First-principles data

When Fe3Au5 (Cmmm) is calculated with PET-OMat-S (machine-learned potential), the lowest zone-centre optic mode frequency (negative when imaginary) is 45.21 1/cm.